Calculated properties

compound, system, method, remark, net growth per cycle of copper at a deposition temperature of 300 °C [atoms/nm²]
"thermal ALD of Cu on Cu(111) from [CuI]3, then HI, then H2", "doses: 10 Pa for 2 s then 100 Pa for 10 s then 100 Pa for 10 s, with 5 s purges", a mean-field microkinetic model on optB88-vdW//rev-vdW-DF2 (worse than guessing on published processes), "this model missed its lab check; growth may be false or begin too cold, as the functionals may put it too far downhill; self-limited growth", 0.60